Calculated properties

harmonic transition-state theory on rev-vdW-DF2 gives the reaction SiH2I2* → SiHI2* + H* on Si-terminated tetragonal MoSi2(112) precovered with 16.9 Si per nm² (1.24 nm² cell) (remark: this method missed its lab check on clean surfaces' barriers; the layer has a lower arrangement that the search missed; the surface itself rearranges; counts from the reactant's rearranged layer; a lower path, on which other bonds change too, may exist) a log10 of the reactive sticking probability at 300 °C of -0.6.

r2SCAN+rVV10 predicts that a Hf atom (bonded to 4 N, and to O of the surface) of intact adsorbed Hf(NEtMe)4 on dried amorphous SiO2 substrate with exposed, strained silicon sites and 1.4 × 10¹⁴ free OH groups per cm² (surface coverage 0.69 nm⁻²) (remark: one small patch, and a learned potential made the glass; the surface is metastable, as it has a lower form; at best metastable, as a reacted form is lower) has a distance from Hf to its nearest bonded N neighbour of 2.04 angstrom, a largest bond length d(Hf–N) of 2.34 angstrom, a bond length between adsorbate Hf and surface O of 2.28 angstrom and a height relative to the topmost heavy atom of the surface before adsorption of 1.4 angstrom.